First-principles data

wurtzite ZnO [No. 186], N_O-S_O complex, charge +2, spin 1/2, about C1 symmetry, nucleus: Zn with 2 O at 1.85 to 1.86 Å, 1 N at 2.07 Å and 1 S at 2.38 Å, 2.07 Å from the atom with the most spin / HSE06 hybrid DFT (remark: the isotropic part lacks core polarization) / smallest-magnitude principal value of the ⁶⁷Zn hyperfine tensor: 2.53 MHz / principal component of A(⁶⁷Zn) with the second-largest absolute value: -12.2 MHz / largest-magnitude principal value of the ⁶⁷Zn hyperfine tensor: -16.3 MHz